First-principles data

Compound; System; Method; Remark; Transition level above valence band of monoclinic HfO2 (+2/+1) [eV]; Transition level above valence band of monoclinic HfO2 (+1/0) [eV]; Transition level above valence band of monoclinic HfO2 (0/-1) [eV]
O interstitial defect in the vicinity of the monoclinic HfO2(001)/a-SiO2 interface; m-HfO2 side, d = 0.1 Å from interface 1, q = +2: bonded to 1 O, q = -2: bonded to 2 Si; HISS; "one site in one model; a metastable level in HSE06; includes a wider rearrangement of the stack; the defect moves or rebonds away from this site; not converged with the cell's size; its depth differs with its charge; the same calculation in HSE06 missed its lab check"; 3.19; 1.88; 2.47